SOGGA gives Ti$_2$IrPtNi$_2$Ga$_2$ in P$\bar{4}$m2, No. 115 a formation energy from the elements of -0.7 eV/atom. GGA-PBEsol gives MnFe3PtCo in Pmm2 (on the lattice of MnFe3PtPd) a spin polarization near the Fermi level of -18.54 %, a largest atomic spin magnetic moment of 2.919 Bohr magnetons and an orbital contribution to the magnetic moment of the most magnetic element of 0.003 Bohr magnetons. HSE gives Rb2PuCl6 in P-3m1 (remark: doubtful) a conduction-band effective mass of 3.45 mₑ. HSE predicts that Sr$_4$Zr$_3$O$_{10}$ in I4/mmm, No. 139 ([100] axis strained uniaxially by +1%) has a unit-cell parameter c of 29.14 Å, a theoretical density of 5.181 g/cm^3, a mean nearest-neighbour (NN) spacing of 2.205 Å, a smallest first-neighbour distance of zirconium of 2.061 Å, a longest Zr bond length in the first coordination shell of 2.095 Å and an average lateral strain of -0.194 %. HSE06+D3(BJ) gives C16H16N2Te4 in P-1 a conduction-band effective mass of 1.17 mₑ. PET-MAD-S 1.6 (machine-learned potential) predicts that ordered TlCd$_{0.5}$Zn$_{0.5}$F$_3$ in Fm$\bar{3}$m, No. 225 has a lowest zone-center optical phonon frequency (negative if imaginary) of 38.31 cm⁻¹. r²SCAN+D3(BJ)-ATM gives thoreaulite (Ta$_2$SnO$_6$) (uniaxially strained by +2% along [010], zero transverse strain) an elastic strain energy of 3.524 meV per atom and a uniaxial stress (+ tensile, − compressive) of 4.340 GPa. GGA-PBEsol gives ZrTaRu$_2$ in P4/mmm, No. 123 ([100] axis strained uniaxially by +2.4%) (remark: doubtful) an elastic strain energy of 5.494 meV per atom.